Calculated properties

When Ba₂PtCu [P2₁/m] is calculated with BEEF-vdW, the mean density of states in a window of roughly ±0.2 eV centred on E_F is 0.623 states/eV per atom and the ΔE relative to R3m is -20.71 meV/atom.

When Ag₂Cu₇ [Immm] is calculated with PBEsol, the mean density of states in a window of roughly ±0.2 eV centred on E_F is 0.274 states/eV per atom, the Voigt–Reuss–Hill shear modulus is 36.53 GPa, the Young's modulus (Voigt–Reuss–Hill average) is 101.3 GPa, the Poisson's ratio ν_H in the Hill approximation is 0.387, the polycrystalline longitudinal sound velocity is 4.524 km s⁻¹ and the polycrystalline shear wave velocity is 1.943 km s⁻¹.

When CrGaB₂O₆ [R3̄] (+2.25% uniaxial strain parallel to [0001]) is calculated with rSCAN, the net magnetization is 0.3 Bohr magnetons per atom.

When IrNi3Cu6Al2 [P3m1] is calculated with LDA (remark: doubtful: it includes the strain energy of another functional's geometry), the formation enthalpy is -0.1 eV atom⁻¹.